* CdZn2S2Se in No. 119, under 2 GPa: MS0 calculated smallest direct gap 1.902 eV
* ZrCuGaAl in No. 47: r2SCAN (remark: without LO-TO splitting) highest zone-center phonon frequency 339 cm-1
* HgGa4As4S in No. 160: MACE-MPA-0 (machine-learned potential) lowest optical phonon at the zone centre (negative if imaginary) 22.70 cm⁻¹
* Sr3CaO8 in No. 3: HSE06 formation energy -1.93 eV/atom
* ScSbO4 in Cmmm: WC hole mass (harmonic mean over directions) 1.635 m_e
* BaAgSn3 in No. 107: AM05 lowest optical phonon at the zone centre (negative if imaginary) 49.54 cm⁻¹
* Y3CoZn2 in No. 123: r2SCAN (remark: without LO-TO splitting) highest zone-center phonon frequency 176 cm-1
* diamond (C), [001]–[110] shear strain: +2.25%: GW (G0W0@HSE06) calculated band gap 5.85 eV; vs measured: C (diamond, Fd-3m): band gap = 5.47 eV (undoped)
* LiSrAs in No. 194: LDA mean electron effective mass 0.40 m_e
* Fr2WOCl5 in No. 107: optB86b-vdW (remark: doubtful: it includes the strain energy of another functional's geometry) formation energy -1.77 eV/atom
* NaLiCa2AsP in No. 25, (1,1) superlattice: r2SCAN (remark: doubtful) hole mass (harmonic mean over directions) 2.599 m_e
* Pb3CdTe4 in No. 12: GFN1-xTB (tight binding) lowest optical phonon at the zone centre (negative if imaginary) 60.88 cm⁻¹
* CsAuS in No. 63: PET-OMat-S (machine-learned potential) volume 36.4 Å³/atom
* CuAlSeS in Cc: PBEsol longitudinal speed of sound in a polycrystal 5.417 km/s, transverse speed of sound in a polycrystal 2.769 km/s, elastic Debye temperature 342.7 K
* Fe4Al3 in No. 139, under uniaxial strain of +4.5% in the [001] direction, other dimensions fixed: r2SCAN lowest optical phonon at the zone centre (negative if imaginary) 120.5 cm⁻¹
* HfZrO4 in No. 31: r2SCAN static dielectric constant 27.1; vs measured: Hf0.5Zr0.5O2 (alloy, Pca21): static permittivity = 36 (10 nm film, 1 kHz, zero bias, oxygen-rich (10 s ozone dose), ferroelectric, small-signal capacitance)
* Ti6Au4InPb in No. 139: HSE06 (remark: doubtful: the cells may be in different spin or electronic states, so their differences needn't come from the stated change) density of states within about 0.4 eV of the Fermi level 0.781 states/eV per atom, energy of mixing from Ti3Au2In and Ti3Au2Pb in the P4/mmm structure 92.90 meV/atom
* BaTiAs2O8 in C2/m: HSE06+BSE binding energy of the lowest direct exciton 1.028 eV, refractive index at 589 nm with excitons 2.009
* Rb2AuI in No. 166: SevenNet-l3i5 (machine-learned potential) lowest optical phonon at the zone centre (negative if imaginary) 34.43 cm⁻¹
* YScCu in No. 129: PBEsol elastic constant C33 110.0 GPa, elastic constant C44 21.41 GPa, Poisson's ratio (Hill average) 0.358, longitudinal speed of sound in a polycrystal 4.356 km/s, transverse speed of sound in a polycrystal 2.047 km/s, elastic Debye temperature 245.5 K
* Cs4K2Rb2Se3S in Fmm2: HSE06 mean distance from Se to its 8 nearest neighbours 3.539 Å
* TaIr5 in No. 10: r2SCAN density 21.56 g/cm³, mean distance to the nearest neighbour 2.711 Å, mean distance from Ta to its 12 nearest neighbours 2.740 Å
* SnCd3Se2Te2 in R3m: rVV10 calculated band gap 0.00 eV
* Na3BiS4 in No. 121: HSE06 mean electron effective mass 0.63 m_e
* CuAl2Se3Cl in No. 8: r2SCAN lowest optical phonon at the zone centre (negative if imaginary) 57.40 cm⁻¹, mean electronic relative permittivity 5.139, long-wavelength refractive index (mean over directions) 2.267
* LaNi2PC in No. 63, in the LaNi2PN lattice: PET-MAD-S 1.6 (machine-learned potential) (remark: without LO-TO splitting) highest zone-center phonon frequency 699 cm-1
* BaSrCa2O4 in No. 123: SevenNet-0 (machine-learned potential) shear modulus (Hill average) 48.99 GPa, Young's modulus (Hill average) 124.1 GPa, highest zone-centre vibration of the computed cell 367.6 cm⁻¹, Poisson's ratio (Hill average) 0.267, longitudinal speed of sound in a polycrystal 5.919 km/s, transverse speed of sound in a polycrystal 3.338 km/s
* Sc3AuIn2 in P4/mmm: HSE06 (remark: doubtful: it relaxed to a cell whose proportions differ from the given one's by over 8%) formation energy -0.62 eV/atom
* ScNbCo4 in No. 216, biaxially strained by +2% in the (110) plane: r2SCAN density 7.993 g/cm³, mean distance to the nearest neighbour 2.492 Å, shortest distance from Nb to its first shell of neighbours 2.761 Å, longest distance from Nb to its first shell of neighbours 2.951 Å, strain normal to the (110) plane -1.557 %
* merenskyite (PdTe2), +2% strain applied along the [11-20] axis: SevenNet-l3i5 (machine-learned potential) energy relative to the unstrained cell 1.376 meV/atom, uniaxial stress, positive in tension 0.900 GPa
* anti-NiAs-type RhB: HSE06 density of states within about 0.2 eV of the Fermi level 0.094 states/eV per atom
* MgZn2Se2Te in No. 44: PET-OMat-S (machine-learned potential) volume 26.8 Å³/atom